When the potassium tin vanadium chloride KSn₂VCl₈ in P1̄, No. 2 is calculated with r²SCAN+U+rVV10, the electron density of states mass is 6.6 m_e, the effective density of conduction states at 300 K is 4.3e+20 per cm³, the distance to the next conduction band of its spin is 1.22 eV, the distance to the conduction bottom of the other spin is 1.22 eV, the hole mass is 3.2 m_e and the hole density of states mass is 2.8 m_e.
When the rubidium cadmium chloride Rb₄Cd₃Cl₁₀ in I4/mmm, No. 139 is calculated with r²SCAN+rVV10, the electron density of states mass is 0.53 m_e, the effective density of conduction states at 300 K is 9.8e+18 per cm³, the distance to the next conduction band is 0.73 eV, the hole mass is 1.5 m_e, the hole density of states mass is 2.7 m_e and the effective density of valence states at 300 K is 1.1e+20 per cm³.
We ran r²SCAN+rVV10 on TlGaSe2 in I4/mcm and found that its electron density of states mass is 0.38 m_e, its effective density of conduction states at 300 K is 5.8e+18 per cm³, its distance to the next conduction band is 1.83 eV, its hole mass is 0.58 m_e, its hole density of states mass is 1.1 m_e and its effective density of valence states at 300 K is 3e+19 per cm³.
When the potassium cobalt titanium sulfide KCoTiS₃ in P2₁/m, No. 11 is calculated with r2SCAN meta-GGA, the electron density of states mass is 1.5 m_e, the effective density of conduction states at 300 K is 4.8e+19 per cm³, the distance to the next conduction band of its spin is 0.08 eV, the hole mass is 4.0 m_e, the hole density of states mass is 8.2 m_e and the effective density of valence states at 300 K is 5.9e+20 per cm³.